Task: estimate the non-SCC DFTB (tight binding) result for alpha-quartz O2Si in P3221, #154.
Answer: E − E(P41212) -1.77 meV per atom

Task: estimate the DFT-r2SCAN result for As2Lu6PSb3 in C2/m, #12.
Answer: lowest ω_opt(Γ) (< 0 if imaginary) 69.28 cm^-1

Task: estimate the HSE06+BSE result for rhombohedral GaLaO3 in R-3c, #167 (under uniaxial strain of -3% in the [0001] direction).
Answer: real part of the complex refractive index at 589 nm with excitonic effects 2.180

Q: What does DFT-r2SCAN give for AlAs5GaIn2Sb in Cm, #8 (remark: doubtful)?
A: The static dielectric constant is 18.6.

Q: What does BLYP give for ordered AlSb0.4As0.6 in Cm, #8?
A: The theoretical electronic band gap is 1.21 eV.

Q: What does BEEF-vdW give for O7P2Te2 in C2/m, #12?
A: The average volume per atom is 17.1 A^3/atom.

Q: What does DFT-r2SCAN give for Al2In2N3Sb in Pm, #6 (ε_biax = +3% in the (100) plane, all other strains zero) (remark: without LO-TO splitting)?
A: The highest Γ-point phonon frequency is 679 cm^-1.

Task: estimate the DFT-PBEsol result for scheelite LuO4V.
Answer: formation enthalpy -3.02 eV/atom

Task: estimate the evGW@r2SCAN result for As2BaO11Ta2 in R-3m, #166.
Answer: theoretical lowest direct bandgap 5.673 eV

Q: What does r2SCAN+D3(BJ) give for Ca5VO6 (calcium vanadium oxide) in C2/m, #12 (uniaxial strain ∥ [010]: +2%, transverse dimensions constant) (remark: not the ground state)?
A: The total magnetic moment per atom is 0.25 Bohr magnetons per atom.

Q: What does GAM give for BrCl2F4IK4 in Amm2, #38 (-3% (001) biaxial strain)?
A: The ⟨ε∞⟩ is 2.561 and the orientationally averaged refractive index in the long-wavelength limit is 1.600.

Q: What does DFT-r2SCAN give for TiAl3-type Pd3Ta (-1.5% (001) biaxial strain) (remark: without LO-TO splitting)?
A: The highest Γ-point phonon frequency is 229 cm^-1.

Task: estimate the DFT-HSE06 result for AsIn2O8Ta in Cmmm, #65.
Answer: lowest ω_opt(Γ) (< 0 if imaginary) -65.70 cm^-1

Q: What does rev-vdW-DF2 give for Hf2S4Se4TiZr in C2/m, #12 (remark: doubtful: it includes the strain energy of another functional's geometry)?
A: The formation enthalpy is -1.48 eV/atom.

Task: estimate the r2SCAN+rVV10 result for Br4OTlW in C2/m, #12 (-0.8% (100) biaxial strain) (remark: without LO-TO splitting).
Answer: highest Γ-point phonon frequency 517 cm^-1

Task: estimate the BEEF-vdW result for WNbRuCu intermetallic in P2/m, #10.
Answer: average volume per atom 15.1 A^3/atom

Task: estimate the DFT (LDA) result for CuAu-I Ga0.5Al0.5As (-1.5% (100) biaxial strain).
Answer: total energy per atom referenced to zero strain 4.941 meV per atom and mean in-plane normal stress in the tension-positive convention -2.376 GPa

Q: What does DFT-PBEsol give for Mn3HgTe4 (manganese mercury telluride) in P1, #1 (under uniaxial strain of -1.5% in the [010] direction)?
A: The average volume per atom is 30.1 A^3/atom.

Q: What does M05-2X give for KFeO3 in R3?
A: The theoretical electronic band gap is 4.62 eV.

Q: What does PET-MAD-S 1.6 (machine-learned potential) give for W2Rh2CuAl3 intermetallic in P4mm, #99 (remark: without LO-TO splitting)?
A: The highest Γ-point phonon frequency is 379 cm^-1.

Task: estimate the EAM (force field) result for PtCu2Al in I-4m2.
Answer: bulk modulus 128 GPa

Q: What does r2SCAN+D3(BJ) give for CsRb2InI6 (cesium rubidium indium iodide) in R3, #146?
A: The ⟨ε∞⟩ is 3.052 and the orientationally averaged refractive index in the long-wavelength limit is 1.747.

Q: What does DFT-PBEsol give for CoAgSn4 intermetallic in P4/mmm, #123 (with the lattice vectors of CoCuSn4)?
A: The lowest ω_opt(Γ) (< 0 if imaginary) is 79.46 cm^-1.

Q: What does DFT-PBEsol give for CsH6K2N3 in Cm, #8?
A: The formation enthalpy is -0.38 eV/atom.

Task: estimate the HSE06+D3(BJ) result for ZnSbSe2S in P-1.
Answer: bulk modulus 39 GPa

Q: What does GW (G₀W₀@PBEsol) give for 3R-CuInO2?
A: The theoretical electronic band gap is 1.44 eV.

Task: estimate the DFT-HSE06 result for Pd3Ag2AuO6 (palladium silver gold oxide) in P2/m, #10.
Answer: theoretical electronic band gap 0.00 eV

Q: What does DFT-HSE06 give for AgCuHgPbTe4 in I-4?
A: The DOS within ~0.2 eV of EF is 0.079 states/eV per atom.

Q: What does HSE06+BSE give for BaSSe3Sr3 in Pmmm, #47?
A: The real part of the complex refractive index at 589 nm with excitonic effects is 2.529.

Q: What does DFT-HSE06 give for ScNiCoIn in F-43m?
A: The c44 is 85.27 GPa, the maximum atom-resolved spin moment is 1.739 Bohr magnetons, the Poisson's ratio νH in the Hill approximation is 0.240, the vL (polycrystal) is 5.264 km s⁻¹, the transverse elastic wave velocity in the polycrystal is 3.077 km s⁻¹ and the Debye temperature ΘD from the average sound velocity is 406.3 K.

Q: What does sX-LDA give for TaPd6Zn in P4/mmm?
A: The DOS within ~0.2 eV of EF is 0.147 states/eV per atom.

Task: estimate the DFT-r2SCAN result for BeSeTeZn in Cc, #9.
Answer: mh* (harmonic average over directions) 0.305 m_e, highest phonon frequency at q = 0 for the cell used in the calculation 485.7 cm^-1 and alloy formation enthalpy from the I-42d parent compounds BeZnTe2 and BeZnSe2 20.61 meV per atom